## cadmium telluride (CdTe) (#62)
HSE06 hybrid DFT results
calculated smallest direct gap: 1.701 eV
experiment: CdTe (β, F-43m): band gap = 1.44 eV (300 K)

## tavorite-type VPO$_4$F, neutral vanadium vacancy ($\mathrm{Vac_{V}}$), 28-atom simulation cell
HISS results
remark: doubtful
calculated widest gap near the Fermi level: 1.211 eV

## NbW$_3$Se$_7$Te (#156), substitutional I on the Se site ($\mathrm{I_{Se}}$) (site 4 of 7), 1/21 substitution
HSE06+D3(BJ) results
density of states within about 0.4 eV of the Fermi level: 0.171 states/eV per atom

## Sr2Pd2Zn3 (C2/m)
HSE06 hybrid DFT results
density of states within about 0.2 eV of the Fermi level: 0.364 states/eV per atom

## Hf2Ni3Cu4 (C2/m), (001) surface, 18.1 Å film
DFT (PBEsol) results
surface energy: 1.89 J/m²

## (110) MgZrPdCu surface (#216), 11.3-Å-thick slab
mBEEF results
calculated band gap: 0.00 eV

## iridium oxide (IrO$_2$) (#136)
r2SCAN+D3(BJ)-ATM results
density of states within about 0.4 eV of the Fermi level: 0.462 states/eV per atom

## Hg4S2SeTe (I-42m), neutral S vacancy, 32-atom cell, from the pure elements
r2SCAN meta-GGA results
remark: doubtful: it includes the strain energy of another functional's geometry
formation energy: 1.02 eV